Q: What does r2SCAN meta-GGA give for Hf3N2O3 (Cm, #8)?
A: The elastic constant C44 is 117 GPa, the elastic constant C55 is 90.7 GPa, the elastic constant C66 is 38.5 GPa, the elastic constant C15 is 6.3 GPa, the elastic constant C25 is 2.4 GPa and the elastic constant C35 is 0.4 GPa.

Task: estimate the r2SCAN meta-GGA result for CaTcO3 (Pnma).
Answer: elastic constant C11 313 GPa, elastic constant C12 107 GPa, elastic constant C13 171 GPa, elastic constant C22 358 GPa, elastic constant C23 104 GPa and elastic constant C33 281 GPa

Q: What does r2SCAN meta-GGA give for Ir6MgTa5 (Immm, #71)?
A: The elastic constant C11 is 382 GPa, the elastic constant C12 is 213 GPa, the elastic constant C13 is 204 GPa, the elastic constant C22 is 428 GPa, the elastic constant C23 is 201 GPa and the elastic constant C33 is 409 GPa.

Q: What does r2SCAN meta-GGA give for GaS5Sc7 (Cmcm, #63)?
A: The elastic constant C44 is 47.4 GPa, the elastic constant C55 is 54.0 GPa and the elastic constant C66 is 86.3 GPa.

Q: What does r2SCAN meta-GGA give for BaInRhZn (R3m, #160)?
A: The elastic constant C11 is 83.0 GPa, the elastic constant C12 is 53.6 GPa, the elastic constant C13 is 36.9 GPa, the elastic constant C33 is 60.4 GPa, the elastic constant C44 is 14.5 GPa and the elastic constant C14 is -2.9 GPa.

Task: estimate the r2SCAN meta-GGA result for BClHo4O7 (P2_1/c, #14).
Answer: elastic constant C11 207 GPa, elastic constant C12 91.4 GPa, elastic constant C13 72.3 GPa, elastic constant C22 222 GPa, elastic constant C23 106 GPa and elastic constant C33 208 GPa

Task: estimate the r2SCAN+U result for O32VZr15 (P1, #1).
Answer: elastic constant C45 -2.6 GPa, elastic constant C46 6.0 GPa and elastic constant C56 -4.8 GPa

Task: estimate the r2SCAN meta-GGA result for CoGe2Zr2 (C2/m, #12).
Answer: elastic constant C11 266 GPa, elastic constant C12 111 GPa, elastic constant C13 65.8 GPa, elastic constant C22 239 GPa, elastic constant C23 91.8 GPa and elastic constant C33 282 GPa

Task: estimate the r2SCAN meta-GGA result for Al4FeRh3 (P4/mmm, #123).
Answer: elastic constant C11 352 GPa, elastic constant C12 109 GPa, elastic constant C13 124 GPa, elastic constant C33 294 GPa, elastic constant C44 110 GPa and elastic constant C66 126 GPa

Task: estimate the r2SCAN meta-GGA result for CuO7S2 (P-1, #2).
Answer: elastic constant C24 -8.3 GPa, elastic constant C25 -1.0 GPa, elastic constant C26 8.4 GPa, elastic constant C34 -7.2 GPa, elastic constant C35 -24.7 GPa and elastic constant C36 6.7 GPa

Task: estimate the r2SCAN meta-GGA result for GaPSc4Se2 (P2/m, #10).
Answer: elastic constant C11 146 GPa, elastic constant C12 46.8 GPa, elastic constant C13 53.0 GPa, elastic constant C22 148 GPa, elastic constant C23 57.9 GPa and elastic constant C33 142 GPa

Q: What does r2SCAN meta-GGA give for CuPt6Sn (Fm-3m, #225)?
A: The elastic constant C11 is 298 GPa, the elastic constant C12 is 198 GPa and the elastic constant C44 is 81.8 GPa.

Task: estimate the r2SCAN meta-GGA result for CaCo2Si3 (Cmcm, #63).
Answer: elastic constant C44 83.7 GPa, elastic constant C55 70.9 GPa and elastic constant C66 69.7 GPa

Task: estimate the r2SCAN+rVV10 result for Ba2Zn2Sb3 (C2/m).
Answer: elastic constant C44 33.9 GPa, elastic constant C55 29.5 GPa, elastic constant C66 20.7 GPa, elastic constant C15 -8.9 GPa, elastic constant C25 1.9 GPa and elastic constant C35 -3.0 GPa

Task: estimate the r2SCAN+rVV10 result for CuNa3Se4Sn (P2_1/c, #14).
Answer: elastic constant C44 14.1 GPa, elastic constant C55 13.5 GPa, elastic constant C66 13.6 GPa, elastic constant C15 4.5 GPa, elastic constant C25 -0.6 GPa and elastic constant C35 1.8 GPa

Q: What does r2SCAN meta-GGA give for Ho5NiPb3 (P6_3/mcm, #193)?
A: The elastic constant C11 is 131 GPa, the elastic constant C12 is 49.4 GPa, the elastic constant C13 is 38.2 GPa, the elastic constant C33 is 88.6 GPa and the elastic constant C44 is 35.8 GPa.

Q: What does r2SCAN meta-GGA give for Co7Fe (Fmmm, #69)?
A: The elastic constant C11 is 379 GPa, the elastic constant C12 is 178 GPa, the elastic constant C13 is 70.6 GPa, the elastic constant C22 is 267 GPa, the elastic constant C23 is 172 GPa and the elastic constant C33 is 379 GPa.

Task: estimate the r2SCAN+rVV10 result for C16H15N3 (P-1).
Answer: elastic constant C24 -2.3 GPa, elastic constant C25 -1.7 GPa, elastic constant C26 -1.1 GPa, elastic constant C34 -1.9 GPa, elastic constant C35 2.1 GPa and elastic constant C36 -1.9 GPa

Q: What does r2SCAN meta-GGA give for UIr3 (Pm-3m)?
A: The elastic constant C11 is 442 GPa, the elastic constant C12 is 191 GPa and the elastic constant C44 is 141 GPa.

Q: What does r2SCAN+rVV10 give for CdCl2 (R-3m)?
A: The elastic constant C11 is 60.0 GPa, the elastic constant C12 is 23.2 GPa, the elastic constant C13 is 12.3 GPa, the elastic constant C33 is 24.4 GPa, the elastic constant C44 is 7.3 GPa and the elastic constant C14 is -1.8 GPa.

Task: estimate the r2SCAN meta-GGA result for triiron silicide (Pm-3m, #221).
Answer: elastic constant C11 217 GPa, elastic constant C12 144 GPa and elastic constant C44 131 GPa

Task: estimate the r2SCAN meta-GGA result for Co3Ir2Pt2 (C2/m).
Answer: elastic constant C11 399 GPa, elastic constant C12 202 GPa, elastic constant C13 145 GPa, elastic constant C22 317 GPa, elastic constant C23 215 GPa and elastic constant C33 423 GPa

Task: estimate the r2SCAN+U result for IrNiO4 (P2/c, #13).
Answer: elastic constant C11 219 GPa, elastic constant C12 124 GPa, elastic constant C13 123 GPa, elastic constant C22 281 GPa, elastic constant C23 119 GPa and elastic constant C33 331 GPa

Task: estimate the r2SCAN meta-GGA result for InN3Y4 (P6_3/mmc, #194).
Answer: elastic constant C11 235 GPa, elastic constant C12 69.0 GPa, elastic constant C13 56.9 GPa, elastic constant C33 224 GPa and elastic constant C44 72.2 GPa